K$_{6}$H$_{2}$ICl$_{3}$ (C2/m) by DFT-HSE06 => calculated energy gap 4.7 eV